Calculated properties

Crystal	Space group	System	Functional	Remark	Result
Ag₂Cl₆Zr(0001) slab	R-3, #148	slab thickness = 11.7 Å	r2SCAN	-	valence band maximum below the vacuum level 7.1 eV
GeInNi	F-43m, #216	neutral V_In center, 24-atom host supercell	r2SCAN	-	avg. 1NN radial relaxation around the defect (+ outward, − inward) -0.089 angstrom; largest displacement magnitude among host-lattice atoms 0.089 angstrom
MgTi₂Zr₃(110) slab	P4/mmm, #123	slab thickness = 4.3 Å	PBEsol	-	work function 3.8 eV
Sc4Rh3Cu	P4/mmm	neutral N interstitial, 32-atom cell	r2SCAN	-	largest displacement magnitude among host-lattice atoms 0.349 angstrom
Bi₂Cs₂HgRb₂	R-3m, #166	-	PET-OMAD-S (machine-learned potential)	-	G_H 4.05 GPa; VRH-averaged elastic modulus E 10.60 GPa; C11 15.09 GPa; C12 4.70 GPa; C13 5.02 GPa; C33 25.13 GPa
Se₃Sn₂Sr	-	(010) surface slab, around 11 Å in thickness, indices relative to the ordered structure's axes, outermost Se exchanged for S	HSE06	-	valence band maximum below the vacuum level 4.5 eV
AuAg3	C2/m	neutral Ag vacancy (next to 8 Ag and 4 Au), 36-atom cell	r2SCAN	-	density of electronic states g(E) within roughly 0.4 eV on either side of the Fermi level 0.259 states/eV per atom
CoTa₈(110) slab	I4/mmm, #139	slab thickness = 20.3 Å	HSE06	-	work function 5.0 eV
CaAgF3	R3c	neutral Ag-on-Ca antisite, 30-atom cell	DD-RSH-CAM	doubtful	calculated largest eigenvalue gap in the neighborhood of the Fermi level 6.083 eV
Al₆Cu₃Ni₂Pt	Fmm2, #42	Fe_Al center (next to 6 Al, 2 Cu, 4 Ni and 2 Pt), substitution level 1/12	PBEsol	-	density of electronic states g(E) within roughly 0.4 eV on either side of the Fermi level 0.373 states/eV per atom; spin polarization around the Fermi energy -23.14 %; total magnetization of the cell 3.124 μ_B; maximum site-projected spin moment 2.738 μ_B
CdCl₆IrRb	C2, #5	-	HSE06	-	lattice constant a 6.575 angstrom; c lattice constant 7.286 angstrom; mass density 3.670 g/cc; average nearest-neighbour interatomic distance 2.492 angstrom; mean bond length at the Rb site for 6-fold coordination 3.319 angstrom
N₂TiV₂W(010) slab	Imm2, #44	slab thickness = 4.2 Å	PBEsol	-	work function 3.8 eV